Calculated properties

Calculations on Ti2AgAl3 (space group Cmmm) with HSE12 (remark: without LO-TO splitting) yield an ω_max(Γ) of 344 cm-1. Calculations on Sr2RuH6 (space group No. 225) (+1% (001) biaxial strain) with DFT-HSE06 yield a calculated band gap of 3.65 eV. Calculations on In3GaO6 (space group No. 146) with DFT (LDA) yield a volume of 11.7 Å³/atom. Calculations on Hg2SnSiP4 (space group No. 82) with N12 yield a min. optical phonon freq. at Γ (imag. as negative) of 43.26 cm-1.